When the reaction Ru(cymene)(tmm)* + O* → Ru(cymene)* + CH2C(CH2)CH2O* on Ru(0001) (cymene: p-cymene, tmm: trimethylenemethane) is calculated with optB88-vdW//rev-vdW-DF2 (remark: the same calculation in rev-vdW-DF2 missed its lab check; the path may rise further; only an estimate, as no saddle converged), the activation barrier from the separately adsorbed reactants is 1.02 eV.
We ran r2SCAN+rVV10//rev-vdW-DF2 on the conversion of adsorbed CHCCHCHCCH and adsorbed oxygen into adsorbed CHCCHCHCC and adsorbed OH on Mo(111) (remark: the same calculation in rev-vdW-DF2 missed its lab check) and found that its activation barrier from the separately adsorbed reactants is 1.28 eV.